DFT results

crystal & system & functional & remark & result \\
\hline
gas-phase reaction Hf(MeCp)2Me(OMe) → Hf(MeCp)2HMe + HCHO & - & ωB97M-V//PBE0-D3(BJ) & not checked against measurements & reaction enthalpy ΔH$_r$ at T = 298 K 232.1 kJ/mol; Gibbs free energy of reaction at 298 K and 1 bar 185 kJ/mol; Gibbs free energy of reaction at 500 K and 1 bar 151 kJ/mol; Gibbs free energy of reaction at 700 K and 1 bar 117 kJ/mol \\
gas-phase reaction Al(Me-amd)I2 → AlI2 + Me-amd & Me-amd: N,N'-dimethylacetamidinate & rev-vdW-DF2//PBE0-D3(BJ) & not checked against measurements & reaction enthalpy Δ$_r$H at T = 298 K 458.4 kJ/mol \\
MoO$_2$I$_2$ + BH$_3$ → MoH(O)$_2$I + BH$_2$I (gas-phase ligand exchange) & - & ωB97M-V//ωB97X-D3(BJ) & not checked against measurements & enthalpy change of the reaction at 298 K 51.8 kJ/mol; reaction Gibbs energy Δ$_r$G at 100 °C and 1 bar 41.8 kJ/mol; reaction Gibbs energy Δ$_r$G at 200 °C and 1 bar 38.8 kJ/mol; reaction Gibbs energy Δ$_r$G at 300 °C and 1 bar 35.8 kJ/mol; reaction Gibbs energy Δ$_r$G at 400 °C and 1 bar 32.7 kJ/mol \\
gas-phase reaction PdCp(allyl) + H2O → Pd(allyl)(OH) + CpH & - & ωB97M-V//PBE0-D3(BJ) & not checked against measurements & reaction enthalpy ΔH$_r$ at T = 298 K 135.1 kJ/mol; Gibbs free energy of reaction at 298 K and 1 bar 126 kJ/mol; Gibbs free energy of reaction at 500 K and 1 bar 119 kJ/mol; Gibbs free energy of reaction at 700 K and 1 bar 112 kJ/mol \\
the gas-phase reaction Hf(MeCp)2Me(OMe) + NH3 → Hf(MeCp)2(NH2)(OMe) + CH4 & - & ωB97M(2)//PBE0-D3(BJ) & not checked against measurements & reaction enthalpy ΔH$_r$ at T = 298 K -90.7 kJ/mol \\
gas-phase reaction VCl4 + HF → VFCl3 + HCl & - & ωB97M-V//PBE0-D3(BJ) & not checked against measurements & reaction enthalpy ΔH$_r$ at T = 298 K -15.8 kJ/mol; Gibbs free energy of reaction at 298 K and 1 bar -21 kJ/mol; Gibbs free energy of reaction at 500 K and 1 bar -24 kJ/mol; Gibbs free energy of reaction at 700 K and 1 bar -27 kJ/mol \\
gas-phase reaction P(NEtMe)3 + NH3 → P(NH2)(NEtMe)2 + HNEtMe & - & ωB97M(2)//PBE0-D3(BJ) & not checked against measurements & reaction enthalpy ΔH$_r$ at T = 298 K 9.6 kJ/mol \\
gas-phase reaction Rh(cod)Cp → RhCp + cod & cod: 1,5-cyclooctadiene & optB88-vdW//PBE0-D3(BJ) & not checked against measurements & reaction enthalpy Δ$_r$H at T = 298 K 372.5 kJ/mol \\
gas-phase reaction GeCl3(NEt2) → GeCl3(NHEt) + C2H4 & - & PBE0-D3(BJ) & not checked against measurements & reaction enthalpy ΔH$_r$ at T = 298 K 88.8 kJ/mol; reaction entropy ΔS$_r$ (298 K, 1 bar) 169 J/(mol K) \\
TiCl$_4$ + BH$_3$ → TiHCl$_3$ + BH$_2$Cl (gas-phase ligand exchange) & - & ωB97M-V//ωB97X-D3(BJ) & not checked against measurements & enthalpy change of the reaction at 298 K 61.4 kJ/mol; reaction Gibbs energy Δ$_r$G at 100 °C and 1 bar 49.9 kJ/mol; reaction Gibbs energy Δ$_r$G at 200 °C and 1 bar 46.8 kJ/mol; reaction Gibbs energy Δ$_r$G at 300 °C and 1 bar 43.8 kJ/mol; reaction Gibbs energy Δ$_r$G at 400 °C and 1 bar 40.7 kJ/mol \\
gas-phase reaction RuI3 + SiH4 → RuHI2 + SiH3I & - & CCSD(T)//PBE0-D3(BJ) & not checked against measurements; the program warned about an electronic state & reaction enthalpy ΔH$_r$ at T = 298 K -13.0 kJ/mol \\
the gas-phase reaction SiMe3(OMe) + H2O → SiMe3(OH) + MeOH & - & ωB97M(2)//PBE0-D3(BJ) & not checked against measurements & reaction enthalpy ΔH$_r$ at T = 298 K 4.7 kJ/mol \\